{"compound": "low-density non-crystalline InGaZnO4 (mass density 5.24 g/cm³)", "system": "In atom (neighbours O at 2.04, 2.11, 2.13, 2.27 and 2.35 Å; nearest metal Zn at 2.83 Å; 4.79 Å from the defect) at an O vacancy (charge +1; the missing O was bonded to 2 Ga and 2 Zn; nearest metals Ga at 1.7 Å, Zn at 2.1 Å, Zn at 2.3 Å, Ga at 2.6 Å and Zn at 3.5 Å)", "method": "HSE06 on r²SCAN geometries", "remark": "not checked against measurements; a learned potential made the glass; the structure isn't a minimum in HSE06; this method's Ga and In couplings were 30 to 70% too small in two measured radicals; the isotropic part lacks core polarization; this form is never the stable one in HSE06", "isotropic hyperfine parameter a for In-115 [MHz]": 77.2, "¹¹⁵In hyperfine interaction along the principal axis of weakest coupling [MHz]": 75.9, "A_mid(¹¹⁵In) (hyperfine principal value of intermediate magnitude) [MHz]": 76.0, "principal ¹¹⁵In hyperfine coupling constant of greatest magnitude [MHz]": 79.9}